DFT results

Q: What does HSE06 (partly with r²SCAN force constants) + T-matrix give for a Se_O center in α-Al2O3 (net charge +4, off-centre Se in the optimised geometry, akin to an interstitial with an adjacent vacancy) (remark: not checked against measurements; the defect's scattering is probably a little low; a charged defect's resonance can depend on the cell's size)?
A: The lowest resonant phonon-scattering frequency (sharp or broad, from the scattering phase shifts) is 3.4 THz.